DFT results

crystal & system & theory & remark & result \\
\hline
distorted cubic TaN(100) without adsorbates & surface Ta atom (bonded to H and 5 N; 0.6 Å below the adsorbate-free surface's top heavy atom; one of 3 alike) beside reacted SiH3Cl (split into SiH2 (on N and Ta), H (on Ta) and Cl (on Ta)), surface coverage 0.65 nm⁻² & r²SCAN ΔSCF on r²SCAN+rVV10 geometries & its lab check passed, but had no case like this; the thin slab distorts; the surface is metastable, as it has a lower form; the slab is probably too thin, so it may be 0.4 eV off; other products may be lower & ΔEB(Ta 4f7/2) relative to the substrate line -0.27 eV; initial-state part of BE(Ta 4f7/2) − BE(substrate Ta 4f7/2) -0.43 eV; final-state component of the Ta 4f7/2 CLS (referenced to the substrate line) 0.16 eV \\
non-crystalline Ta₂O₅ carrying 4.7 OH per nm² of surface & surface Ta atom (bonded to 5 O, and to O of the adsorbate; 3.8 Å below the adsorbate-free surface's top heavy atom) beside intact adsorbed MeOH, surface coverage 0.79 nm⁻² & HSE06 ΔSCF on r²SCAN+rVV10 geometries & its lab check passed, but had no case like this; one small patch, and a learned potential made the glass; the surface is metastable, as it has a lower form; less sure for a transition metal in a compound & ΔEB(Ta 4f7/2) relative to the substrate line -0.24 eV \\